Crystal, Symmetry, Theory, B0 [GPa]
Cd3Zn3S2TeSe3, Pm, Stillinger-Weber (force field), 65
Y5Pd4In intermetallic, P4/mmm, MACE-MPA-0 (machine-learned potential), 73
V9Ir intermetallic, C2/m, MACE-MPA-0 (machine-learned potential), 208
Mg3Ir2Cu intermetallic, Cmmm, PET-MAD-S 1.6 (machine-learned potential), 117
TiNbAlN (titanium niobium aluminum nitride), P-6m2, GGA-PBEsol, 182
Ru3GaAl2 intermetallic, Cmmm, GGA-PBEsol, 224
La3Cu, Pnma, HISS, 33
Nb2W3Mo6 intermetallic, C2/m, PET-OMAD-S (machine-learned potential), 247
Rb3K2AgSb2 (rubidium potassium silver antimonide), R-3m, GGA-PBEsol, 16
NbW6CN6, P3m1, PET-OMat-S (machine-learned potential), 355
LaSc2Ga4 intermetallic, Immm, PET-MAD-S 1.6 (machine-learned potential), 67
PtIn5, I4/mcm, PET-MAD-S 1.6 (machine-learned potential), 64